Simulation summary

| crystal | space group | theory | remark | result | experimental value |
|---|---|---|---|---|---|
| rock-salt AgBr | No. 225 | BLYP | - | maximum phonon frequency at Γ with the non-analytical term correction 107 cm-1; zone-center LO phonon frequency 107 cm-1 | zone-centre LO phonon = 138 cm⁻¹ (NaCl type) |
| α-Na2IrO3 | - | vdW-DF2 | the same as without the splitting, since it is a metal in vdW-DF2 | maximum phonon frequency at Γ with the non-analytical term correction 496 cm-1 | - |
| Ag2MoO4 | Fd-3m | PBEsol | - | maximum phonon frequency at Γ with the non-analytical term correction 838 cm-1 | - |
| Ga1 Nd1 O3 | No. 62 | LDA | - | maximum phonon frequency at Γ with the non-analytical term correction 696 cm-1 | - |
| LiV3O8 | P21/m | r2SCAN+D3 | - | maximum phonon frequency at Γ with the non-analytical term correction 1069 cm-1 | - |
| bismuthinite (Bi2S3) | No. 62 | BLYP | it relaxed far from the starting structure | maximum phonon frequency at Γ with the non-analytical term correction 285 cm-1 | - |
| α-Ti3AlC2 | - | r2SCAN, harmonic | the same as without the splitting, since it is a metal in r²SCAN | maximum phonon frequency at Γ with the non-analytical term correction 672 cm-1 | - |
| zircon-type ScPO4 | - | r2SCAN+rVV10 | - | maximum phonon frequency at Γ with the non-analytical term correction 1208 cm-1 | - |